Computed values

According to optB88-vdW//rev-vdW-DF2, the reaction CH3N(CH3)CH2CH* → N(CH3)2* + CH2CH* on Si-terminated CoSi2(111) (remark: the same calculation in rev-vdW-DF2 missed its lab check; no saddle was found on the path) has a maximum energy along the proposed reaction path, relative to the adsorbed reactant of 0.81 eV. At the PBEsol on r²SCAN geometries level, vacancy-assisted Al migration in MoC (P-6m2) (on C's site, paired with a vacancy of C, rich limits set by the pure elements or spontaneous vacancies, ignoring other compounds) (remark: the same calculation in r2SCAN missed its lab check; an upper bound; diffusion in real samples may be far faster) shows an activation energy for diffusion including vacancy formation in the molybdenum-rich limit of 3.57 eV and an activation energy for diffusion including vacancy formation in the carbon-rich limit of 4.02 eV. At the DFT-r2SCAN level, one excess La atom in methyl-terminated silicate glass (SiCOH) having 2 methyl groups per 3 Si atoms (charge +1, mean over cells) (remark: not checked against measurements; the glass is a bond-switching model; charge or spin leaves the guest in some cells; a saddle is unconfirmed; a lower path may be missing) shows a migration barrier over 10 Å from the lowest-energy site of 3.73 eV. At the rev-vdW-DF2 with HSE06 band edges level, interstitial F in diamond cubic Si (Fd-3m) (with the pure elements as reservoirs) (remark: a lower state may be missing; not checked against measurements) shows a defect formation enthalpy with the Fermi energy at midgap of -1.71 eV and a lowest-formation-energy charge state at midgap of 1 e. According to r²SCAN+rVV10, the reaction [O]* + MoO2Cl2 → Cl* + [O]MoO2Cl* at a full inhibitor layer of acetic acid (bound by AcOH → C2H3O* + O* + ½ H2; 3.9 per nm²) on clean Mo(110) surface (1.54 nm² cell) (remark: an unconfirmed saddle) has a TS bond length of the reacting Mo–O pair of 2.11 Å, a transition-state Mo-Cl distance of the reacting pairs, shorter of the two of 2.57 Å and a longer of the two Mo-Cl distances involved in the reaction at the transition state of 3.48 Å. At the optB88-vdW//rev-vdW-DF2 level, the reaction SiH2OC(CH3)(CHC(CH3)(O))* → acac* + SiH2* on Ru/Si-terminated CsCl-type RuSi(110) (acac: acetylacetonate) (remark: the same calculation in rev-vdW-DF2 missed its lab check) shows an Ea from the adsorbed reactant of 1.04 eV. According to PBEsol ΔSCF on r²SCAN+rVV10 geometries, a surface Ru atom (bonded to 6 Al and 4 Ru, and to S of the adsorbate; 0.2 Å above the adsorbate-free surface's top heavy atom; one of 2 alike) beside reacted SF4 (split into FS (on Ru), F (on Al) and 2 × F (on Al and Ru)) on bare RuAl(110) (coverage 1.00 per nm²) (remark: its lab check passed, but had no case like this; other products may be lower) has a Ru 3d5/2 core-level shift with respect to the substrate line of 0.39 eV. At the scalar-relativistic r²SCAN level, the Cl–La pair (neutral atoms, isolated) (lowest electronic state found, relative to the separate atoms) (remark: not checked against measurements; r2SCAN's free La atom has a configuration that isn't the lowest in CCSD(T)) shows a potential energy of interaction with the atoms 1 Å apart of 167.3 eV, a potential energy of interaction with the atoms 1.1 Å apart of 113.6 eV, a potential energy of interaction with the atoms 1.2 Å apart of 75.75 eV, a potential energy of interaction with the atoms 1.3 Å apart of 50.16 eV, a potential energy of interaction with the atoms 1.4 Å apart of 32.98 eV and a potential energy of interaction with the atoms 1.5 Å apart of 20.91 eV.